First-principles data

1. orthorhombic BaCsBr3 (Cmcm): r²SCAN ρ 3.87 g/cm^3, signed distance to the hull of all other phases (positive above) 38 meV atom⁻¹, atomization energy per atom 3.66 eV/atom; vs lab value: BaCsBr3 (phase not stated): density = 3.8 g/cm³ (single crystal, Eu-doped)
2. monoclinic AuTlS2 (C2/m): HSE computed direct gap Eg^dir 0.63 eV
3. orthorhombic W3Nb2K4O16 (Fmm2): r²SCAN net magnetization 0.00 μ_B/atom
4. orthorhombic Ni2TiHf (Amm2): r²SCAN net magnetization 0.00 μ_B/atom